Calculated properties

compound, space group, system, theory, result
Ag4Cu3Al(11-20) surface, R3m, 4.2 Å film, SevenNet-0 (machine-learned potential), surface energy per unit area 1.02 J m-2
ordered Cd0.6Hg0.4Se, R3m, "Cu-for-Cd substitution (Cu(Cd)) (site 3 of 3), 8.33% Cu", DFT-r2SCAN, a 4.319 Å; cell parameter along the c axis 53.09 Å; average nearest-neighbor distance at the 4-coordinate dopant site 2.434 Å; relative change in volume per atom -1.815 %
RhCo6Pt, P4/mmm, -, PBEsol+DMFT, largest long-lived d-shell local moment in the paramagnetic state 0.815 Bohr magnetons; largest instantaneous d-shell magnetic moment 1.655 Bohr magnetons
V5Si(0 1 0) surface, Cmmm, 6.1 Å film, DFT-HSE06, average DOS within approximately ±0.2 eV of the Fermi level 1.022 states/eV per atom
In3Ga4Ge2, P-62m, -, DFT-r2SCAN, average DOS within approximately ±0.2 eV of the Fermi level 0.363 states/eV per atom
IrCoNiAl3, Amm2, "neutral Co vacancy, 24-atom cell, from the pure elements", DFT-PBEsol, defect formation energy 0.73 eV
YZr2Zn9, C2/m, "Sc-for-Zr substitution (Sc(Zr)), 1 in 6", DFT-PBEsol, substitution energy E_sub -0.05 eV
ordered Y4Ge2.5Sn0.5, I-4, "As-for-Ge substitution (As(Ge)) (site 1 of 2), 1 in 10", vdW-DF2, average DOS within approximately ±0.4 eV of the Fermi level 0.614 states/eV per atom
ZnIn4P4S(11-20) surface, R3m, 4.1 Å film, DFT-r2SCAN, CBM depth below vacuum 3.58 eV
CsKTeSe, P3m1, -, DFT-r2SCAN, me* 0.37 m_e
CdHgZn2Te4, Cm, "(010) surface, 8.8 Å film", DFT-HSE06, E_vac − E_VBM 5.74 eV
Sn2NiF6, P-3, -, DFT-HSE06, mh* (harmonic average over directions) 3.881 m_e; max. atomic spin moment ms 1.794 Bohr magnetons